Task: estimate the r2SCAN+rVV10 result for Ca6Te5 (C2/m) (at 300 K).
Answer: ω at 50% κph accumulation 42 cm-1 and ω at 90% κph accumulation 84 cm-1

Task: estimate the r²SCAN result for RuAsP (Pmn21) (at 600 K).
Answer: ω at 50% κph accumulation 108 cm-1 and ω at 90% κph accumulation 207 cm-1

Task: estimate the r2SCAN+rVV10 result for ordered BaSe1.5S0.5 (P1, No. 1) (at 300 K).
Answer: ω at 50% κph accumulation 33 cm-1 and ω at 90% κph accumulation 79 cm-1

Q: What does r²SCAN give for Ag2Sc2GeO6 (C2/m, No. 12) (at 300 K)?
A: The ω at 50% κph accumulation is 70 cm-1 and the ω at 90% κph accumulation is 202 cm-1.

Q: What does r2SCAN+U give for Cr2(PO4)(P2O7) (C2/c) (at 300 K)?
A: The ω at 50% κph accumulation is 65 cm-1 and the ω at 90% κph accumulation is 186 cm-1.

Task: estimate the r²SCAN result for Mn2Co21B6 (Fm-3m, No. 225) (at 600 K).
Answer: ω at 50% κph accumulation 72 cm-1 and ω at 90% κph accumulation 166 cm-1

Task: estimate the r²SCAN result for Y2HfO5 (Cmcm, No. 63) (at 600 K).
Answer: ω at 50% κph accumulation 60 cm-1 and ω at 90% κph accumulation 225 cm-1

Task: estimate the r²SCAN result for CsNaHfO3 (Cmcm, No. 63) (at 600 K).
Answer: ω at 50% κph accumulation 47 cm-1 and ω at 90% κph accumulation 454 cm-1

Task: estimate the r²SCAN result for CdGeO3 perovskite (Pnma) (at 300 K).
Answer: ω at 50% κph accumulation 67 cm-1 and ω at 90% κph accumulation 251 cm-1

Q: What does r2SCAN+rVV10 give for TaNiS5 (Cmcm, No. 63) (at 300 K)?
A: The ω at 50% κph accumulation is 56 cm-1 and the ω at 90% κph accumulation is 141 cm-1.

Task: estimate the r²SCAN result for langasite-type La3Ga5ZrO14 (at 300 K).
Answer: ω at 50% κph accumulation 62 cm-1 and ω at 90% κph accumulation 284 cm-1

Task: estimate the r²SCAN result for GeRuS (Pmn21, No. 31) (at 600 K).
Answer: ω at 50% κph accumulation 92 cm-1 and ω at 90% κph accumulation 184 cm-1

Task: estimate the r²SCAN result for δ-Ho2Si2O7 (Pnma, No. 62) (at 600 K).
Answer: ω at 50% κph accumulation 52 cm-1 and ω at 90% κph accumulation 139 cm-1

Q: What does r2SCAN+rVV10 give for bismuthinite (Bi2S3) (at 300 K)?
A: The ω at 50% κph accumulation is 31 cm-1 and the ω at 90% κph accumulation is 94 cm-1.

Q: What does r²SCAN give for LaTiSbO6 (P312, No. 149) (at 600 K)?
A: The ω at 50% κph accumulation is 65 cm-1 and the ω at 90% κph accumulation is 264 cm-1.

Q: What does r²SCAN give for BiB2O4F (P32) (at 300 K)?
A: The ω at 50% κph accumulation is 43 cm-1 and the ω at 90% κph accumulation is 344 cm-1.

Task: estimate the r²SCAN result for CaAsP (Pm, No. 6) (at 600 K).
Answer: ω at 50% κph accumulation 60 cm-1 and ω at 90% κph accumulation 148 cm-1

Q: What does r²SCAN give for Ga3PSe3 (Pmn21, No. 31) (at 300 K)?
A: The ω at 50% κph accumulation is 47 cm-1 and the ω at 90% κph accumulation is 101 cm-1.

Task: estimate the r2SCAN+U result for SrNiPuO6 (C2/c, No. 15) (at 600 K).
Answer: ω at 50% κph accumulation 55 cm-1 and ω at 90% κph accumulation 159 cm-1

Q: What does r²SCAN give for Ca2Ge (Pnma) (at 600 K)?
A: The ω at 50% κph accumulation is 53 cm-1 and the ω at 90% κph accumulation is 148 cm-1.

Q: What does r²SCAN give for YVS3 (Pnma, No. 62) (at 600 K)?
A: The ω at 50% κph accumulation is 55 cm-1 and the ω at 90% κph accumulation is 187 cm-1.

Task: estimate the r2SCAN+rVV10 result for Rb2TlBi (P21/m, No. 11) (at 300 K).
Answer: ω at 50% κph accumulation 16 cm-1 and ω at 90% κph accumulation 40 cm-1

Q: What does r²SCAN give for Na2MgSiO4 (Pc, No. 7) (at 600 K)?
A: The ω at 50% κph accumulation is 65 cm-1 and the ω at 90% κph accumulation is 178 cm-1.

Q: What does r²SCAN give for BiO2 (C2/c, No. 15) (at 600 K)?
A: The ω at 50% κph accumulation is 49 cm-1 and the ω at 90% κph accumulation is 201 cm-1.